DFT results

[r2SCAN] spinel CuCo2S4, at the r2SCAN equilibrium geometry: product of bulk resistivity and electron mean free path, ρ₀λ, for constant mean free path = 20.2 ×10⁻¹⁶ Ω m²
[HSE06] Bi2Ge3Te6 (R3m), at the r2SCAN equilibrium geometry (remark: without dispersion, so weakly bound layers or chains may lie too far apart; its Fermi surface is small, so slight doping could change this greatly; it has a gap, or nearly one, in some functional, so may be no metal; this method found a gap on its coarse mesh, which may be false): resistivity–mean free path product for transport along a, constant-λ approximation = 345 ×10⁻¹⁶ Ω m², c-axis ρ₀λ figure of merit in the constant-mean-free-path approximation = 561 ×10⁻¹⁶ Ω m², ρ·λ (constant-MFP model, with ρ taken as 3/Tr σ) = 396 ×10⁻¹⁶ Ω m²
[PBEsol] cuprostibite (Cu2Sb) (remark: not checked against measurements): resistivity–mean free path product for transport along a, constant-λ approximation = 10.5 ×10⁻¹⁶ Ω m², c-axis ρ₀λ figure of merit in the constant-mean-free-path approximation = 12.6 ×10⁻¹⁶ Ω m², directionally averaged resistivity–mean free path product, constant-λ approximation = 11.1 ×10⁻¹⁶ Ω m²
[HSE06] Mo2BC (Cmcm), geometry optimized at the r²SCAN level, axis convention c < a < b (remark: the lattice has imaginary phonons at 295 K in one or more functionals): resistivity–mean free path product for transport along a, constant-λ approximation = 8.70 ×10⁻¹⁶ Ω m², b-axis ρ₀λ figure of merit in the constant-mean-free-path approximation = 25.6 ×10⁻¹⁶ Ω m², c-axis ρ₀λ figure of merit in the constant-mean-free-path approximation = 9.23 ×10⁻¹⁶ Ω m², ρ·λ (constant-MFP model, with ρ taken as 3/Tr σ) = 11.4 ×10⁻¹⁶ Ω m²
[r2SCAN] rock-salt YTe, at the r2SCAN equilibrium geometry (remark: without dispersion, so weakly bound layers or chains may lie too far apart; the lattice has imaginary phonons at 295 K in one or more functionals): product of bulk resistivity and electron mean free path, ρ₀λ, for constant mean free path = 12.1 ×10⁻¹⁶ Ω m²
[r2SCAN with spin–orbit coupling] YAuSi (P63/mmc), r2SCAN structure: resistivity–mean free path product for transport along a, constant-λ approximation = 21.0 ×10⁻¹⁶ Ω m², c-axis ρ₀λ figure of merit in the constant-mean-free-path approximation = 18.6 ×10⁻¹⁶ Ω m², ρ·λ (constant-MFP model, with ρ taken as 3/Tr σ) = 20.2 ×10⁻¹⁶ Ω m²
[r2SCAN] SrPb3 (Pm-3m), at the r2SCAN equilibrium geometry (remark: the lattice has imaginary phonons at 295 K in one or more functionals): product of bulk resistivity and electron mean free path, ρ₀λ, for constant mean free path = 25.4 ×10⁻¹⁶ Ω m²
[r2SCAN] Pd5CdAs (P4/mmm), at the r2SCAN equilibrium geometry: resistivity–mean free path product for transport along a, constant-λ approximation = 16.7 ×10⁻¹⁶ Ω m², c-axis ρ₀λ figure of merit in the constant-mean-free-path approximation = 12.7 ×10⁻¹⁶ Ω m², ρ·λ (constant-MFP model, with ρ taken as 3/Tr σ) = 15.1 ×10⁻¹⁶ Ω m²
[r2SCAN with spin–orbit coupling] L12 MgAg3 (Pm-3m) (remark: not checked against measurements): product of bulk resistivity and electron mean free path, ρ₀λ, for constant mean free path = 8.64 ×10⁻¹⁶ Ω m²
[LAK] Ca5Pt3 (I4/mcm), at the r2SCAN equilibrium geometry: resistivity–mean free path product for transport along a, constant-λ approximation = 39.4 ×10⁻¹⁶ Ω m², c-axis ρ₀λ figure of merit in the constant-mean-free-path approximation = 27.0 ×10⁻¹⁶ Ω m², ρ·λ (constant-MFP model, with ρ taken as 3/Tr σ) = 34.2 ×10⁻¹⁶ Ω m²
[PBEsol] TaRuB (Pmma), r2SCAN-optimized geometry with lattice parameters b < c < a: resistivity–mean free path product for transport along a, constant-λ approximation = 19.8 ×10⁻¹⁶ Ω m², b-axis ρ₀λ figure of merit in the constant-mean-free-path approximation = 6.34 ×10⁻¹⁶ Ω m², c-axis ρ₀λ figure of merit in the constant-mean-free-path approximation = 68.6 ×10⁻¹⁶ Ω m², ρ·λ (constant-MFP model, with ρ taken as 3/Tr σ) = 13.5 ×10⁻¹⁶ Ω m²
[r2SCAN] HfBe5 (P6/mmm), r2SCAN structure: resistivity–mean free path product for transport along a, constant-λ approximation = 17.0 ×10⁻¹⁶ Ω m², c-axis ρ₀λ figure of merit in the constant-mean-free-path approximation = 21.3 ×10⁻¹⁶ Ω m², ρ·λ (constant-MFP model, with ρ taken as 3/Tr σ) = 18.2 ×10⁻¹⁶ Ω m²